First-principles data

Compound & Case & Method & Remark & Result \\
\hline
amorphous HfO$_2$ film surface with an areal OH density of 6.7/nm² & inhibitor layer of 1-octanethiol (bound by OctSH + OH* → C8H17S* + H2O), in-plane cell area 1.19 nm² & rev-vdW-DF2//r2SCAN+rVV10 & r2SCAN+rVV10 missed its lab check on layers' densities and losses; one patch of a glass that a learned potential made; the full layer is unfavourable at 200 °C and 100 Pa & saturation coverage (until sites run out or further molecules gain over 0.7 eV less than the first) 4.2 molecules per nm² \\
clean (110) facet of Ta & inhibitor layer of butanethiol (bound by BuSH → C4H9S* + ½ H2), in-plane cell area 1.23 nm² & optB88-vdW//r2SCAN+rVV10 & r2SCAN+rVV10 missed its lab check on layers' densities and losses & saturation coverage (until sites run out or further molecules gain over 2.0 eV less than the first) 6.5 molecules per nm² \\
clean (111) facet of Cu & inhibitor layer of isopropanol (bound by iPrOH → C3H7O* + ½ H2), in-plane cell area 1.48 nm² & optB88-vdW//r2SCAN+rVV10 & r2SCAN+rVV10 missed its lab check on layers' densities and losses & saturation coverage (until sites run out or further molecules gain over 0.5 eV less than the first) 4.0 molecules per nm² \\
clean (111) facet of Ir & inhibitor layer of (dimethylamino)trimethylsilane (bound by SiMe3(NMe2) → SiC5H14N* + ½ H2), in-plane cell area 1.59 nm² & r2SCAN+rVV10 & this method missed its lab check on layers' densities and losses & saturation coverage (until sites run out or further molecules gain over 0.8 eV less than the first) 1.9 molecules per nm² \\
amorphous WO$_3$ with 4.1 OH/nm² (model of the native oxide on W) & inhibitor layer of trimethoxy(propyl)silane (bound by Si(nPr)(OMe)3 + H* → SiC5H13O2* + CH4O), in-plane cell area 1.46 nm² & rev-vdW-DF2//r2SCAN+rVV10 & r2SCAN+rVV10 missed its lab check on layers' densities and losses; one patch of a glass that a learned potential made & saturation coverage (until sites run out or further molecules gain over 0.5 eV less than the first) 2.0 molecules per nm² \\
pristine W-terminated WC(0001) surface & inhibitor layer of (dimethylamino)trimethylsilane (bound by SiMe3(NMe2) → SiC4H12N* + CH3*), in-plane cell area 0.88 nm² & r2SCAN+rVV10 & this method missed its lab check on layers' densities and losses; another form of the layer is likelier; sensitive to the site; this form may be reached only by further steps & saturation coverage (until sites run out or further molecules gain over 1.0 eV less than the first) 1.1 molecules per nm² \\
clean (10$\bar{1}$0) facet of Ru & inhibitor layer of aniline (bound by aniline → C6H6N* + ½ H2), in-plane cell area 0.92 nm² & r2SCAN+rVV10 & this method missed its lab check on layers' densities and losses; this form may be reached only by further steps & saturation coverage (until sites run out or further molecules gain over 2.0 eV less than the first) 3.3 molecules per nm² \\